Computed values

A Ga atom (bonded to 4 O at 1.82 to 1.97 Å) in amorphous Ga₂O₃ (a-Ga₂O₃) (defect-free, quenched sample 2) was studied in r2SCAN with semicore states (remark: such values missed their lab check; a learned potential made the glass), where its NQCC C_Q for Ga-71 equals 25.8 MHz. A Ga atom (bonded to 4 O at 1.84 to 1.86 Å) in amorphous InGaZnO₄ (a-InGaZnO₄) (defect-free, quenched sample 3) was studied in LAK on r2SCAN geometries (remark: such values missed their lab check; a learned potential made the glass; the sign means little, as η is near 1), where its NQCC C_Q for Ga-71 equals 10.9 MHz.